## intermetallic Cu2RhCo4Ni [P4/mmm]
vdW-DF-C09 results
remark: doubtful: it includes the strain energy of another functional's geometry
formation energy per atom: 0.14 eV per atom

## Mo2RhNi8 [C2/m]
r2SCAN meta-GGA results
formation energy per atom: -0.02 eV per atom

## SnGe5N8 [F-43m]
rev-vdW-DF2 results
formation energy per atom: -0.02 eV per atom

## Fe4C2AsSe [P-6m2]
GAM results
remark: doubtful: it relaxed to a cell whose proportions differ from the given one's by over 8%
formation energy per atom: 0.68 eV per atom

## LiCoAs2O7 [C2]
PBE+U results
formation energy per atom: -1.69 eV per atom

## barium lutetium lithium telluride BaLuLiTe3 [P2_1/m]
DFT (PBEsol) results
formation energy per atom: -1.40 eV per atom

## intermetallic Mn2Co2Ni3 [Cmmm]
HSE06 hybrid DFT results
remark: not the ground state; doubtful: it includes the strain energy of another functional's geometry
formation energy per atom: -0.06 eV per atom

## Ca6SO2I6 [P-31m]
r2SCAN+D3(BJ)-ATM results
formation energy per atom: -2.25 eV per atom

## AlB2NSb2 [P3m1]
DFT (PBEsol) results
formation energy per atom: 0.03 eV per atom

## Zn3AsCl3 [Pm]
optB88-vdW results
formation energy per atom: -0.90 eV per atom

## magnesium titanium oxide Mg2TiO4 [Imma]
r2SCAN meta-GGA results
formation energy per atom: -3.19 eV per atom
measured: Mg2TiO4 (Fd-3m): formation enthalpy = -2164 kJ/mol (298 K)

## ZnGa2GeO6 [P-6m2]
MACE-MPA-0 (machine-learned potential) results
formation energy per atom: -1.63 eV per atom

## HfFeIr2Co2Al2 [P-4m2]
r2SCAN meta-GGA results
remark: doubtful: it includes the strain energy of another functional's geometry
formation energy per atom: -0.73 eV per atom

## sodium thallium oxide NaTlO [Pmmn]
HSE06 hybrid DFT results
remark: doubtful: it relaxed to a cell whose proportions differ from the given one's by over 8%
formation energy per atom: -0.91 eV per atom

## intermetallic CaLaIn4 [F-43m]
r2SCAN+SOC results
formation energy per atom: -0.53 eV per atom

## Mg2SnSiN4 [I-42m]
MACE-MPA-0+D3(BJ) (machine-learned potential) results
formation energy per atom: -0.88 eV per atom

## hafnium iron platinum antimonide Hf2FePtSb2 [I-42d]
r2SCAN+rVV10 results
formation energy per atom: -0.75 eV per atom

## intermetallic TaTiIr10 [Pmmm]
SevenNet-0 (machine-learned potential) results
formation energy per atom: -0.45 eV per atom

## Pb3Cl2Br4 [P-3m1]
rev-vdW-DF2 results
remark: doubtful: it relaxed to a cell whose proportions differ from the given one's by over 8%
formation energy per atom: -1.18 eV per atom

## hafnium molybdenum nitride HfMo3N4 [C2/m]
PET-OMAD-S (machine-learned potential) results
formation energy per atom: -0.86 eV per atom

## Ti3NbAl2 [P4/mmm]
HSE06 hybrid DFT results
remark: doubtful: it includes the strain energy of another functional's geometry
formation energy per atom: -0.29 eV per atom

## Sr2Co2GeSi [P4mm]
vdW-DF2 results
remark: doubtful: it includes the strain energy of another functional's geometry
formation energy per atom: -0.35 eV per atom

## mercury zinc oxide Hg2Zn5O7 [I-4m2]
MACE-MPA-0+D3(BJ) (machine-learned potential) results
formation energy per atom: -1.21 eV per atom

## CsHN2MoO9 [P2_1/c]
r2SCAN meta-GGA results
formation energy per atom: -1.06 eV per atom